Calculated properties

An Al atom (bonded to 3 O at 1.79 to 1.89 Å and 1 Al at 2.73 Å; 1.5 Å from the defect's centre; 2.1 Å into the amorphous Al2O3 from the interface) at an O vacancy (charge 0; 2.6 Å into the amorphous Al2O3 from the interface) in a stack of amorphous Al2O3 on amorphous SiO2 was studied in r2SCAN ΔSCF on HSE06 geometries (remark: atoms' shifts narrowly missed their lab check; one small model of the interface; the frozen core made Al's shifts 12% off in test molecules), where its Al 2p core-level shift relative to the same atom in the defect-free structure equals -1.02 eV.

The Y-N pair (Y_Al–N_O) in corundum (Al2O3) (charge +1, atom: Al with 5 O at 1.79 to 2.05 Å and 1 N at 1.89 Å, 1.9 Å from the defect) was studied in r2SCAN ΔSCF (remark: such values missed their lab check, which had only other elements), where its Al 2p core-level binding energy shift from the defect-free crystal equals 0.38 eV, its initial-state contribution to the Al 2p core-level shift relative to the perfect crystal equals 0.44 eV and its final-state contribution to the Al 2p core-level shift relative to the perfect crystal equals -0.06 eV.